{"formula": "gaseous NiCl2(AsH3)", "case": "name: (arsine)dichloronickel", "xc": "r²SCAN-D4//ωB97X-D3(BJ)", "remark": "the singlet is spin-contaminated, so the true gap may differ much", "electronic energy of the singlet relative to the triplet [eV]": 0.31}
{"formula": "gaseous Mo(OH)3⁻", "case": "triplet, anion of: trihydroxomolybdenum", "xc": "r²SCAN-D4//ωB97X-D3(BJ)", "remark": "the singlet is spin-contaminated, so the true gap is probably about twice this", "electronic energy of the singlet relative to the triplet [eV]": 0.47}
{"formula": "gaseous CrCp2", "case": "name: bis(cyclopentadienyl)chromium", "xc": "PBE0-D3(BJ)//ωB97X-D3(BJ)", "remark": "the singlet is spin-contaminated, so the true gap is probably about twice this", "electronic energy of the singlet relative to the triplet [eV]": 0.45}
{"formula": "gaseous TeS", "case": "name: tellurium monosulfide", "xc": "B2GP-PLYP-D3(BJ)//ωB97X-D3(BJ)", "remark": "the singlet is spin-contaminated, so the true gap is probably about twice this", "electronic energy of the singlet relative to the triplet [eV]": 0.23}
{"formula": "gaseous ReOF3", "case": "name: trifluorooxorhenium", "xc": "r²SCAN-D4//ωB97X-D3(BJ)", "remark": "the singlet is spin-contaminated, so the true gap may differ much", "electronic energy of the singlet relative to the triplet [eV]": 0.13}
{"formula": "gaseous TaOI2⁻", "case": "triplet, anion of: diiodooxotantalum", "xc": "B2GP-PLYP-D3(BJ)//ωB97X-D3(BJ)", "remark": "the singlet is spin-contaminated, so the true gap may differ much; a ground state's spin is unsure", "electronic energy of the singlet relative to the triplet [eV]": 0.02}
{"formula": "gaseous P(OH)2⁻", "case": "triplet, in loosely held pieces, anion of: dihydroxophosphorus", "xc": "r²SCAN-D4//ωB97X-D3(BJ)", "remark": "a ground state's spin is unsure", "electronic energy of the singlet relative to the triplet [eV]": 0.40}
{"formula": "gaseous TeO", "case": "name: tellurium monoxide", "xc": "B2GP-PLYP-D3(BJ)//ωB97X-D3(BJ)", "remark": "the singlet is spin-contaminated, so the true gap is probably about twice this", "electronic energy of the singlet relative to the triplet [eV]": 0.27}
{"formula": "gaseous Ta(NEtMe)2⁻", "case": "triplet, anion of: bis(ethylmethylamido)tantalum", "xc": "PBE0-D3(BJ)//ωB97X-D3(BJ)", "remark": "the singlet is spin-contaminated, so the true gap is probably about twice this; a ground state's spin is unsure", "electronic energy of the singlet relative to the triplet [eV]": 0.20}
{"formula": "gaseous WCl3(NH2)", "case": "name: amidotrichlorotungsten", "xc": "r²SCAN-D4//ωB97X-D3(BJ)", "remark": "the singlet is spin-contaminated, so the true gap is probably about twice this", "electronic energy of the singlet relative to the triplet [eV]": 0.26}
{"formula": "gaseous W(CO)2(NH3)", "case": "name: amminedicarbonyltungsten", "xc": "r²SCAN-D4//ωB97X-D3(BJ)", "electronic energy of the singlet relative to the triplet [eV]": 0.25}
{"formula": "gaseous WO(OMe)⁺", "case": "triplet, cation of: methoxooxotungsten", "xc": "ωB97M-V//ωB97X-D3(BJ)", "remark": "the singlet is spin-contaminated, so the true gap may differ much; a ground state's spin is unsure", "electronic energy of the singlet relative to the triplet [eV]": 0.11}